Calculated properties

Compound	Symmetry	Theory	G_H [GPa]	Young's modulus E in the Hill approximation [GPa]	Elastic stiffness constant C11 [GPa]	Elastic stiffness constant C12 [GPa]	Elastic stiffness constant C13 [GPa]	Elastic stiffness constant C33 [GPa]
Zn4SSeTe2	R3m	PET-OMat-S (machine-learned potential)	24.43	62.99	86.73	32.85	27.59	98.63